Simulation summary

[HSEsol] ScIn3 [I4/mmm]: density of states within about 0.2 eV of the Fermi level = 0.454 states/eV per atom, mean Fermi velocity = 8.369 10⁵ m/s
[DFT-LDA] Ta3W2Mo [P4/mmm]: density of states within about 0.2 eV of the Fermi level = 0.724 states/eV per atom
[HSE] CaZnRuSi2 [I-4m2]: density of states within about 0.2 eV of the Fermi level = 0.407 states/eV per atom
[WC] L12 Pt3In [Pm-3m], +3.6% uniaxial strain along [001], other dimensions held: density of states within about 0.2 eV of the Fermi level = 0.814 states/eV per atom, mean Fermi velocity = 3.663 10⁵ m/s
[r2SCAN+SOC] Zr2Ti2SnSb [I4mm], on the lattice of Zr2Ti2BiSb: density of states within about 0.2 eV of the Fermi level = 0.795 states/eV per atom
[r2SCAN-L] TaZr3C4 [Pm-3m]: density of states within about 0.2 eV of the Fermi level = 0.206 states/eV per atom
[GGA-PBEsol] BaAg2P2 [I4/mmm]: density of states within about 0.2 eV of the Fermi level = 0.317 states/eV per atom, Drude plasma energy (mean over directions) = 2.775 eV, Drude plasma energy (in the basal plane) = 2.793 eV, Drude plasma energy (along c) = 2.738 eV, resistivity times mean free path, ρλ (mean over directions) = 35.85 10⁻¹⁶ Ω m², resistivity times mean free path, ρλ (in the basal plane) = 35.84 10⁻¹⁶ Ω m²
[GGA-PBEsol] nickel disulfide (NiS2) [Pnnm]: density of states within about 0.2 eV of the Fermi level = 0.735 states/eV per atom
[HSE] Pd4Zn2CdSn [P4/mmm]: density of states within about 0.2 eV of the Fermi level = 0.324 states/eV per atom
[HSE] TaNbCN [Pmma]: density of states within about 0.2 eV of the Fermi level = 0.338 states/eV per atom
[r²SCAN] ZrHfNbN3 [P3m1], -2.25% biaxial strain in the (0001) plane: density of states within about 0.2 eV of the Fermi level = 0.331 states/eV per atom, mean in-plane stress, positive in tension = -10.97 GPa
[LDA (VWN)] Zr5TiSn2 [I4/mmm], +3% shear strain between [001] and [110]: density of states within about 0.2 eV of the Fermi level = 1.348 states/eV per atom